Calculated properties

With PET-MAD, on structures that it relaxed and DFT didn't, we obtain for the (010) face of Na2MnAs2 (space group Ibam) (remark: on (010), next to As, Mn and Na) a dissociative adsorption barrier of gas-phase N2 (MLIP, on MLIP-relaxed structures) of 4.21 eV, an activation energy for N2* dissociation (ML potential energies and geometries) of 4.27 eV, a transition-state energy ETS for dissociative adsorption of N2 (ML force field for both relaxation and energies) of 4.207 eV and a N2 dissociation final-state energy EFS (adjacent fragments, ML potential energies and geometries) of 2.30 eV.